| Compound | Symmetry | Functional | Remark | Result |
|---|---|---|---|---|
| CrAs$_2$ (chromium diarsenide) | P$\bar{6}$m2 | BEEF-vdW | without LO-TO splitting | ω$_{max}$(Γ) 324 cm^-1 |
| Pd$_3$O$_8$ | R$\bar{3}$ | DFT-r2SCAN | - | cell volume per atom 11 Å3/atom |